DFT results

We ran PET-OMAD-S (machine-learned potential) on K4SSe (R-3m) (remark: without LO-TO splitting) and found that its top zone-centre optical mode is 171 cm⁻¹.
We ran DFT-HSE06 on CsMg4PAs2 (P4/mmm) (-1% (100) biaxial strain) (remark: without LO-TO splitting) and found that its top zone-centre optical mode is 327 cm⁻¹.
When ZrRh2Cu (P4/mmm) is calculated with DFT-HSE06 (remark: without LO-TO splitting), the top zone-centre optical mode is 221 cm⁻¹.
We ran DFT-HSE06 on InGa2AlAs4 (Pmm2) (+1.6% biaxial strain in the (001) plane) (remark: without LO-TO splitting) and found that its top zone-centre optical mode is 365 cm⁻¹.
When Rb3SeO4H (P-43m) (in the unit cell of Cs3SeO4H) is calculated with r2SCAN+D4 (remark: without LO-TO splitting), the top zone-centre optical mode is 825 cm⁻¹.
When Co4Pd5 (I4/mmm) is calculated with DFT-r2SCAN (remark: without LO-TO splitting), the top zone-centre optical mode is 232 cm⁻¹.
When SrMgPdGe2 (I-4m2) is calculated with DFT-PBEsol (remark: without LO-TO splitting), the top zone-centre optical mode is 281 cm⁻¹.
When ordered Ba0.8Sr0.2Te (R-3m) (uniaxial strain ε = +1.2% along [0001]) is calculated with DFT-PBEsol (remark: without LO-TO splitting), the top zone-centre optical mode is 144 cm⁻¹.
When LaPdZnGe2 (I-4m2) is calculated with PET-OMAD-S (machine-learned potential) (remark: without LO-TO splitting), the top zone-centre optical mode is 235 cm⁻¹.
When CaZn5O6 (C222) is calculated with DFT-PBEsol (remark: without LO-TO splitting), the top zone-centre optical mode is 537 cm⁻¹.
When Ni3Sn (P63/mmc) is calculated with MACE-MPA-0 (machine-learned potential) (remark: without LO-TO splitting), the top zone-centre optical mode is 238 cm⁻¹.
We ran DFT-PBEsol on InB3Sb4 (R3m) (at 10 GPa) (remark: without LO-TO splitting) and found that its top zone-centre optical mode is 664 cm⁻¹.
When BaRuNiO6 (P312) is calculated with DFT-PBEsol (remark: without LO-TO splitting), the top zone-centre optical mode is 696 cm⁻¹.
We ran DFT-PBEsol on SbGaF6 (R-3) (on the lattice of SbAlF6) (remark: without LO-TO splitting) and found that its top zone-centre optical mode is 565 cm⁻¹.
We ran DFT-r2SCAN on Zn3SeTe2 (Pmm2) (remark: without LO-TO splitting) and found that its top zone-centre optical mode is 216 cm⁻¹.
We ran DFT-PBEsol on PdGaSn (F-43m) (in the unit cell of PdAlSn) (remark: without LO-TO splitting) and found that its top zone-centre optical mode is 174 cm⁻¹.
We ran DFT-HSE06 on HfRhPtAu (Pmmm) (remark: without LO-TO splitting) and found that its top zone-centre optical mode is 194 cm⁻¹.
When Ir2Co5NiGe4 (Fmm2) is calculated with SevenNet-0 (machine-learned potential) (remark: without LO-TO splitting), the top zone-centre optical mode is 340 cm⁻¹.
We ran DFT-PBEsol on MgPt2In (Pmm2) (remark: without LO-TO splitting) and found that its top zone-centre optical mode is 256 cm⁻¹.
We ran DFT-r2SCAN on Ta6NiPt3 (Amm2) (-1.5% biaxial strain in the (100) plane) (remark: without LO-TO splitting) and found that its top zone-centre optical mode is 191 cm⁻¹.
When Ti2TaMo3 (Cmmm) is calculated with DFT-r2SCAN (remark: without LO-TO splitting), the top zone-centre optical mode is 255 cm⁻¹.
We ran DFT-HSE06 on A15 V3Sb (Pm-3n) (remark: without LO-TO splitting) and found that its top zone-centre optical mode is 284 cm⁻¹.
We ran SevenNet-l3i5 (machine-learned potential) on ordered LiBa0.5Sr0.5Sb (P-4m2) (remark: without LO-TO splitting) and found that its top zone-centre optical mode is 268 cm⁻¹.
When Y2PtAu (Fm-3m) is calculated with PET-OMAD-S (machine-learned potential) (remark: without LO-TO splitting), the top zone-centre optical mode is 175 cm⁻¹.
When Ti6N2O (P-31m) is calculated with SevenNet-0 (machine-learned potential) (remark: without LO-TO splitting), the top zone-centre optical mode is 411 cm⁻¹.
We ran HISS on KIrTe2 (P-3m1) (remark: without LO-TO splitting) and found that its top zone-centre optical mode is 196 cm⁻¹.
We ran DFT-PBEsol on ordered SnS0.25Se0.5Te0.25 (Cmmm) (remark: without LO-TO splitting) and found that its top zone-centre optical mode is 160 cm⁻¹.
We ran GFN1-xTB (tight binding) on InGa4P5 (R3m) (remark: without LO-TO splitting) and found that its top zone-centre optical mode is 368 cm⁻¹.
When ordered In0.25Ga0.75Sb (P3m1) is calculated with DFT-r2SCAN (remark: without LO-TO splitting), the top zone-centre optical mode is 215 cm⁻¹.
When AgC2N3 (Cmcm) is calculated with r2SCAN+D3(BJ) (remark: without LO-TO splitting), the top zone-centre optical mode is 2435 cm⁻¹.
When Y2ScInN4 (Pmmm) is calculated with PET-MAD-S 1.6 (machine-learned potential) (remark: without LO-TO splitting), the top zone-centre optical mode is 598 cm⁻¹.
We ran DFT-HSE06 on NbCo2Cu (Fm-3m) (on the lattice of NbCo2Al) (remark: doubtful; without LO-TO splitting) and found that its top zone-centre optical mode is 253 cm⁻¹.